First-principles data

DLPNO-CCSD(T)/CBS//B3LYP-D4 plus ωB97M-V/SMD solvation gives the reaction HF + Y(OH)2(OSi(OH)3)(H2O) → Si(OH)4 + YF(OH)2(H2O) in water (undissociated molecules at 1 mol/L in pure water, no explicit solvent) (remark: checked against only a few measurements; the continuum hydrates HF too weakly) a Gibbs energy of reaction at 25 °C of -43.1 kJ/mol. HSE06 predicts that missing O atom near the interface of amorphous HfO2 with amorphous InGaZn4O7 (5.5 Å into the amorphous InGaZn4O7 from interface 1, at a site bonded to 1 In + 3 Zn) (remark: one site in one model; a metastable level; the glass itself may hold the carrier; not converged with the cell's size; this method missed its lab check) has a transition level above valence band of amorphous InGaZn4O7 (+1/0) of 2.14 eV, a transition level below conduction band of amorphous InGaZn4O7 (+1/0) of 0.33 eV, a transition level above valence band of amorphous HfO2 (+1/0) of 1.83 eV and a transition level below conduction band of amorphous HfO2 (+1/0) of 3.72 eV. r2SCAN+rVV10 predicts that a 2-atom Ni cluster on α-cristobalite SiO2(101) with 4.9 single silanols per nm² (lowest heaped or upright form) has a shortest Ni-Ni distance within the cluster of 2.10 Å, a shortest distance to a surface O atom of 2.03 Å, a net Bader charge on the cluster of 0.17 e, a net Hirshfeld spin moment on the cluster of 2.1 μB and an adhesion energy against the free cluster frozen in this shape (positive if bound) of 1.54 eV. r2SCAN + defect scattering theory gives Al4Ca [I4/mmm] (remark: not checked against measurements) a residual resistivity per at.% of excess Al (dilute limit, with Ca vacancy as the compensating defect) of 7.11 μΩ cm and a residual resistivity per at.% of excess Ca (dilute limit, with Al vacancy as the compensating defect, at the 4e Al site) of 87.0 μΩ cm. r2SCAN predicts that indium and tantalum co-doped ZrO2, antipolar orthorhombic phase (Pbca), at 3.12% and 3.12% of cation sites, respectively (stress-free, one quasi-random Zr30InTaO64 cell) (remark: not checked against measurements) has a shortest edge of the pseudocubic cell of 5.042 Å, a middle edge of the pseudocubic cell of 5.096 Å and a longest edge of the pseudocubic cell of 5.265 Å. LAK on r2SCAN geometries predicts that an In atom (neighbours O at 2.06, 2.11, 2.12, 2.13 and 2.13 Å; nearest metal In at 3.19 Å; 3.07 Å from the defect) at interstitial H (charge 0; as H on metal; nearest metals Zn at 1.7 Å, In at 2.2 Å, Zn at 2.5 Å, Ga at 2.8 Å and In at 3.1 Å) in a-InGaZnO4 (low density, 5.24 g/cc) (remark: a learned potential made the glass; the structure isn't a minimum in HSE06; the isotropic part lacks core polarization; this form is never the stable one in HSE06) has an isotropic ¹¹⁵In hyperfine coupling of -46.4 MHz, a principal ¹¹⁵In hyperfine value (smallest in size) of -45.6 MHz, a principal ¹¹⁵In hyperfine value (middle in size) of -46.3 MHz and a principal ¹¹⁵In hyperfine value (largest in size) of -47.5 MHz. HSE06 predicts that S on O's site in monoclinic HfO2 [P21/c] (charge +1, spin 1/2, on the O site with 3 Hf at a mean 2.08 Å, about C1 symmetry, nucleus: O with 3 Hf at 2.06 to 2.23 Å and 1 S at 2.35 Å, 2.35 Å from the atom with the most spin) (remark: this charge is never the stable one) has an isotropic ¹⁷O hyperfine coupling a of -52.7 MHz, an axial ¹⁷O hyperfine coupling b (A∥ = a + 2b) of -45.4 MHz, a quadrupole coupling eQVzz/h of ¹⁷O of -3.09 MHz, a field-gradient asymmetry η of 0.31, a net spin on the atom (in its Voronoi cell) of 0.269 electrons and a net s spin on the atom (in its PAW sphere) of 0.008 electrons. r2SCAN+rVV10 gives GaEt3 adsorbed on bare Si0.5Ge0.5(100), with buckled dimers (p(2×2)) (coverage 0.82 per nm², intact) (remark: one random arrangement of the alloy; at best metastable, as a reacted form is lower in r2SCAN+rVV10) a shortest bond from adsorbate Ga to surface Ge of 2.60 Å, a largest change in C-H bond length on adsorption of 0.082 Å, a largest change in Ga-C bond length on adsorption of 0.073 Å and a largest change in C-C bond length on adsorption of -0.044 Å. HSE06 ΔSCF on r2SCAN+rVV10 geometries predicts that a C atom (bonded to 2 H and 2 C; C-C 1.48 to 1.52 Å) of intact adsorbed butanal on a-Al2O3 (7.2 OH/nm²) (coverage 0.90 per nm²) (remark: not checked against measurements; one small patch, and a learned potential made the glass; the surface is metastable, as it has a lower form; less sure, as electrons probably drifted into a level that the hole pulls down) has a core-level C 1s binding-energy shift (relative to C bonded to 2 H and 2 C in gaseous butanal, 1.50 and 1.52 Å from its heavy neighbours) of 0.24 eV. CCSD(T)//ωB97X-D3(BJ) predicts that the gas-phase ion-pair formation e⁻ + tBuCOOH → (CH3)2CC(O)OH⁺ (rearranged) + CH3⁻ + e⁻ (parent molecule: pivalic acid) (remark: not checked against measurements) has a thermochemical threshold energy at 0 K of 10.42 eV. CCSD(T)//ωB97X-D3(BJ) predicts that gaseous NbMe (name: methylniobium) (remark: not checked against measurements) has a vertical ionization energy of 6.83 eV, an adiabatic ionization energy of 6.69 eV and a vertical electron affinity of 0.79 eV. HSE06 predicts that an interstitial O2 molecule in amorphous In-Ga-Zn oxide (In:Ga:Zn = 3:2:1) (at a site beside a void where it rests at charge 0 as a triplet O2 molecule, with O bonded to no metal, and O bonded to In at 2.39 Å) (remark: a learned potential made the glass; not checked against measurements, and a related check on crystals missed; one site in one model) has a transition level below conduction band (0/-2) of 0.79 eV, a transition level below conduction band (0/-1) of 0.92 eV and a transition level below conduction band (-1/-2) of 0.66 eV.